Calculated properties

Task: estimate the r2SCAN result for V₂Ir₉Ni (P4/mmm).
Answer: lattice constant a 3.800 Å and cell length c 11.38 Å

Task: estimate the r2SCAN result for the point defect Ag_Ru in TaMoRu₃Pt₃ (P6̄m2) (site fraction 1/9).
Answer: lattice constant a 5.567 Å, cell length c 4.436 Å, mean dopant-site bond length (CN = 12) 2.801 Å and change in average atomic volume 0.985 %

Q: What does r2SCAN give for the point defect Sc_Fe (site 1 of 4) in Fe₁₃Ge₃ (Pm3̄m) (site fraction 1/26)?
A: The lattice constant a is 5.813 Å, the mean dopant-site bond length (CN = 8) is 2.662 Å and the change in average atomic volume is 2.566 %.

Task: estimate the r2SCAN result for CdIn₅Ga₂As₆Sb₂ (Cm) (middle dopant pair).
Answer: lattice constant a 14.98 Å, b lattice parameter 16.98 Å, cell length c 8.682 Å and d_min(Cd–Cd) 5.885 Å

Q: What does r2SCAN give for Sb substituting for As in RuAsTe (P-1) (1 in 12)?
A: The lattice constant a is 6.351 Å, the b lattice parameter is 6.419 Å, the cell length c is 6.467 Å, the mean dopant-site bond length (CN = 4) is 2.607 Å and the change in average atomic volume is 1.094 %.

Q: What does r2SCAN give for the point defect Si_Al in MnCu₂Al Heusler alloy (Fm3̄m) (with 25% silicon)?
A: The lattice constant a is 5.884 Å, the mean dopant-site bond length (CN = 8) is 2.501 Å and the change in average atomic volume is -1.078 %.

Q: What does r2SCAN give for the point defect Cs_Ba in laurionite-type BaHOI (with 6.25% cesium)?
A: The lattice constant a is 8.021 Å, the b lattice parameter is 4.536 Å, the cell length c is 11.32 Å, the mean dopant-site bond length (CN = 3) is 3.003 Å and the change in average atomic volume is 1.206 %.

Q: What does HSE06+D3 give for the point defect Se_I in PtBr₂I₂ (Cmmm) (site fraction 1/10)?
A: The lattice constant a is 8.331 Å, the b lattice parameter is 9.259 Å, the cell length c is 3.930 Å, the mean dopant-site bond length (CN = 2) is 2.451 Å and the change in average atomic volume is -0.255 %.

Q: What does r2SCAN give for the point defect Zn_Ga (site 2 of 3) in Y₂RuNi₃Ga₄ (P4̄m2) (site fraction 1/16)?
A: The lattice constant a is 4.132 Å, the cell length c is 9.599 Å, the mean dopant-site bond length (CN = 4) is 2.406 Å and the change in average atomic volume is -0.024 %.

Task: estimate the HSE06 result for the point defect Br_Cl (next to 1 Mn) in Rb₂MnCl₄ (rubidium tetrachloromanganate(II)) (I4/mmm) (site fraction 1/16).
Answer: lattice constant a 5.087 Å, cell length c 16.40 Å, mean separation between the doped site and its nearest neighbour (NN) 2.706 Å and change in average atomic volume 0.829 %

Q: What does r2SCAN give for the point defect Re_Si in Mg₂SiO₄ (magnesium orthosilicate) (Cmc2₁) (site fraction 1/6)?
A: The lattice constant a is 2.809 Å, the b lattice parameter is 9.451 Å, the cell length c is 9.472 Å, the mean dopant-site bond length (CN = 6) is 2.016 Å and the change in average atomic volume is 3.596 %.

Q: What does HSE06 give for Cd2SnSiO6 (R3)?
A: The lattice constant a is 5.201 Å and the cell length c is 14.86 Å.

Task: estimate the r2SCAN result for the point defect Si_Bi in rock-salt lutetium bismuthide (with 6.25% silicon).
Answer: lattice constant a 6.177 Å, mean dopant-site bond length (CN = 6) 2.904 Å and change in average atomic volume -1.454 %

Task: estimate the r2SCAN result for As substituting for Sn in A15 V3Sn (Pm-3n) (1 in 8).
Answer: lattice constant a 4.908 Å, mean dopant-site bond length (CN = 12) 2.653 Å and change in average atomic volume -1.630 %

Q: What does r2SCAN give for HfNiAl₅ (P4/mmm)?
A: The lattice constant a is 4.096 Å, the cell length c is 6.624 Å, the mass per unit volume is 5.559 g/cc, the mean nearest-neighbour distance is 2.556 Å and the average nearest-neighbor distance around Hf (CN = 12) is 2.872 Å.

Task: estimate the HSE06 result for Cu₂O (cuprous oxide) (Cmcm).
Answer: lattice constant a 3.703 Å, b lattice parameter 7.615 Å, cell length c 5.982 Å, mass per unit volume 5.635 g/cc, mean nearest-neighbour distance 1.859 Å and minimum atomic pair distance r_min 1.856 Å
Experimentally, Cu2O (cuprite, Pn-3m) has a density of 6.14 g/cm³ (298 K, specific gravity).